Simulation summary

- nickel disilicide (NiSi2) (Fm-3m, No. 225), antisite Si on the Ni sublattice (SiNi): r2SCAN + dilute-defect thermodynamics with r2SCAN vibrations (remark: not checked against measurements; which defect holds an off-stoichiometry is unsure) base-10 logarithm of the equilibrium number of defects per lattice site at 400 °C in the stoichiometric compound -7.1, base-10 logarithm of the equilibrium number of defects per lattice site at 400 °C in off-stoichiometric material with 0.2 at.% excess nickel -11.8, base-10 logarithm of the equilibrium number of defects per lattice site at 400 °C in off-stoichiometric material with 0.2 at.% excess silicon -3.7
- titanium trialuminide (Al3Ti) (I4/mmm, No. 139), vacancy on the Al sublattice (VAl), D0_22 phase, 2-fold Wyckoff position with site symmetry 4/mmm: r2SCAN + dilute-defect thermodynamics with r2SCAN vibrations (remark: this method missed its lab check on diffusion in compounds; uses lower magnetic states in which it wasn't relaxed) base-10 logarithm of the equilibrium number of defects per lattice site at 400 °C in the stoichiometric compound -17.3, base-10 logarithm of the equilibrium number of defects per lattice site at 400 °C in off-stoichiometric material with 0.2 at.% excess aluminum -19.1, base-10 logarithm of the equilibrium number of defects per lattice site at 400 °C in off-stoichiometric material with 0.2 at.% excess titanium -15.5
- trinickel silicide (Ni3Si) (Pm-3m, No. 221), antisite Si on the Ni sublattice (SiNi): PBEsol + dilute-defect thermodynamics with r2SCAN vibrations (remark: not checked against measurements; uses lower magnetic states in which it wasn't relaxed) base-10 logarithm of the equilibrium number of defects per lattice site at 400 °C in the stoichiometric compound -8.4, base-10 logarithm of the equilibrium number of defects per lattice site at 400 °C in off-stoichiometric material with 0.2 at.% excess nickel -14.1, base-10 logarithm of the equilibrium number of defects per lattice site at 400 °C in off-stoichiometric material with 0.2 at.% excess silicon -2.7
- titanium disilicide (TiSi2) (Cmcm, No. 63), vacancy on the Si sublattice (VSi), Wyckoff multiplicity 4, site symmetry m2m, lowest such form found: PBEsol + dilute-defect thermodynamics with r2SCAN vibrations (remark: the same calculation in r2SCAN missed its lab check on diffusion in compounds) base-10 logarithm of the equilibrium number of defects per lattice site at 400 °C in the stoichiometric compound -7.6, base-10 logarithm of the equilibrium number of defects per lattice site at 400 °C in off-stoichiometric material with 0.2 at.% excess silicon -10.3, base-10 logarithm of the equilibrium number of defects per lattice site at 400 °C in off-stoichiometric material with 0.2 at.% excess titanium -3.4
- PdAl intermetallic (P213, No. 198), antisite Al on the Pd sublattice (AlPd): RPBE + dilute-defect thermodynamics with r2SCAN vibrations (remark: not checked against measurements) base-10 logarithm of the equilibrium number of defects per lattice site at 400 °C in the stoichiometric compound -9.9, base-10 logarithm of the equilibrium number of defects per lattice site at 400 °C in off-stoichiometric material with 0.2 at.% excess aluminum -2.7, base-10 logarithm of the equilibrium number of defects per lattice site at 400 °C in off-stoichiometric material with 0.2 at.% excess palladium -17.1
- Cu3Al intermetallic (Pmmn, No. 59), antisite Al on the Cu sublattice (AlCu), Cs site of multiplicity 4, mirror plane normal to a, lattice parameter a smaller than b: RPBE + dilute-defect thermodynamics with r2SCAN vibrations (remark: not checked against measurements) base-10 logarithm of the equilibrium number of defects per lattice site at 400 °C in the stoichiometric compound -2.8, base-10 logarithm of the equilibrium number of defects per lattice site at 400 °C in off-stoichiometric material with 0.2 at.% excess aluminum -2.6, base-10 logarithm of the equilibrium number of defects per lattice site at 400 °C in off-stoichiometric material with 0.2 at.% excess copper -3.0
- pentatitanium trisilicide (Ti5Si3) (P63/mcm, No. 193), Ti self-interstitial (Ti_i), most stable open-site configuration found, dumbbells excluded: RPBE + dilute-defect thermodynamics with r2SCAN vibrations (remark: not checked against measurements) base-10 logarithm of the equilibrium number of defects per lattice site at 400 °C in the stoichiometric compound -20.4, base-10 logarithm of the equilibrium number of defects per lattice site at 400 °C in off-stoichiometric material with 0.2 at.% excess silicon -25.3, base-10 logarithm of the equilibrium number of defects per lattice site at 400 °C in off-stoichiometric material with 0.2 at.% excess titanium -17.3
- rhodium silicide (RhSi) (Pnma, No. 62), vacancy on the Si sublattice (VSi): r2SCAN + dilute-defect thermodynamics with r2SCAN vibrations (remark: this method missed its lab check on diffusion in compounds) base-10 logarithm of the equilibrium number of defects per lattice site at 400 °C in the stoichiometric compound -15.6, base-10 logarithm of the equilibrium number of defects per lattice site at 400 °C in off-stoichiometric material with 0.2 at.% excess rhodium -5.8, base-10 logarithm of the equilibrium number of defects per lattice site at 400 °C in off-stoichiometric material with 0.2 at.% excess silicon -24.5
- Al6Re intermetallic (Cmcm, No. 63), Re self-interstitial (Re_i), Re–Al split dumbbell centred on an Al lattice site, aligned close to ⟨-112⟩: r2SCAN + dilute-defect thermodynamics with r2SCAN vibrations (remark: not checked against measurements) base-10 logarithm of the equilibrium number of defects per lattice site at 400 °C in the stoichiometric compound -17.8, base-10 logarithm of the equilibrium number of defects per lattice site at 400 °C in off-stoichiometric material with 0.2 at.% excess aluminum -24.8, base-10 logarithm of the equilibrium number of defects per lattice site at 400 °C in off-stoichiometric material with 0.2 at.% excess rhenium -9.5
- Zr3Al intermetallic (Pm-3m, No. 221), zirconium antisite on the aluminum site paired with aluminum interstitial, lowest-energy structure identified: PBEsol + dilute-defect thermodynamics with r2SCAN vibrations (remark: not checked against measurements) base-10 logarithm of the equilibrium number of defects per lattice site at 400 °C in the stoichiometric compound -27.6, base-10 logarithm of the equilibrium number of defects per lattice site at 400 °C in off-stoichiometric material with 0.2 at.% excess aluminum -28.4, base-10 logarithm of the equilibrium number of defects per lattice site at 400 °C in off-stoichiometric material with 0.2 at.% excess zirconium -26.8
- dihafnium silicide (Hf2Si) (I4/mcm, No. 140), vacancy on the Si sublattice (VSi): RPBE + dilute-defect thermodynamics with r2SCAN vibrations (remark: the same calculation in r2SCAN missed its lab check on diffusion in compounds) base-10 logarithm of the equilibrium number of defects per lattice site at 400 °C in the stoichiometric compound -17.4, base-10 logarithm of the equilibrium number of defects per lattice site at 400 °C in off-stoichiometric material with 0.2 at.% excess hafnium -3.0, base-10 logarithm of the equilibrium number of defects per lattice site at 400 °C in off-stoichiometric material with 0.2 at.% excess silicon -27.3
- zirconium trialuminide (Al3Zr) (I4/mmm, No. 139), vacancy on the Zr sublattice (VZr), Al3Zr-type structure: RPBE + dilute-defect thermodynamics with r2SCAN vibrations (remark: the same calculation in r2SCAN missed its lab check on diffusion in compounds) base-10 logarithm of the equilibrium number of defects per lattice site at 400 °C in the stoichiometric compound -10.3, base-10 logarithm of the equilibrium number of defects per lattice site at 400 °C in off-stoichiometric material with 0.2 at.% excess aluminum -3.1, base-10 logarithm of the equilibrium number of defects per lattice site at 400 °C in off-stoichiometric material with 0.2 at.% excess zirconium -16.1
- Al5W (P6322), W vacancy: RPBE + dilute-defect thermodynamics with r2SCAN vibrations (remark: the same calculation in r2SCAN missed its lab check on diffusion in compounds) base-10 logarithm of the equilibrium number of defects per lattice site at 400 °C in the stoichiometric compound -13.3, base-10 logarithm of the equilibrium number of defects per lattice site at 400 °C in off-stoichiometric material with 0.2 at.% excess aluminum -7.6, base-10 logarithm of the equilibrium number of defects per lattice site at 400 °C in off-stoichiometric material with 0.2 at.% excess tungsten -20.3
- Al8Mo3 intermetallic (C2/m, No. 12), antisite Mo on the Al sublattice (MoAl), monoclinic cell with β = 101°, site of point symmetry m and multiplicity 4, lowest such form identified: r2SCAN + dilute-defect thermodynamics with r2SCAN vibrations (remark: not checked against measurements; uses lower magnetic states in which it wasn't relaxed) base-10 logarithm of the equilibrium number of defects per lattice site at 400 °C in the stoichiometric compound -13.6, base-10 logarithm of the equilibrium number of defects per lattice site at 400 °C in off-stoichiometric material with 0.2 at.% excess aluminum -25.4, base-10 logarithm of the equilibrium number of defects per lattice site at 400 °C in off-stoichiometric material with 0.2 at.% excess molybdenum -2.7
- nickel monosilicide (NiSi) (Pnma, No. 62), silicon antisite on the nickel site paired with nickel interstitial, lowest-energy structure identified: PBEsol + dilute-defect thermodynamics with r2SCAN vibrations (remark: not checked against measurements) base-10 logarithm of the equilibrium number of defects per lattice site at 400 °C in the stoichiometric compound -18.3, base-10 logarithm of the equilibrium number of defects per lattice site at 400 °C in off-stoichiometric material with 0.2 at.% excess nickel -23.5, base-10 logarithm of the equilibrium number of defects per lattice site at 400 °C in off-stoichiometric material with 0.2 at.% excess silicon -12.2
- Al3Hf intermetallic (I4/mmm, No. 139), hafnium antisite on the aluminum site paired with aluminum interstitial, energetically most favorable configuration among those sampled, TiAl3 prototype, Strukturbericht D0_22: PBEsol + dilute-defect thermodynamics with r2SCAN vibrations (remark: not checked against measurements) base-10 logarithm of the equilibrium number of defects per lattice site at 400 °C in the stoichiometric compound -16.0, base-10 logarithm of the equilibrium number of defects per lattice site at 400 °C in off-stoichiometric material with 0.2 at.% excess aluminum -23.6, base-10 logarithm of the equilibrium number of defects per lattice site at 400 °C in off-stoichiometric material with 0.2 at.% excess hafnium -11.4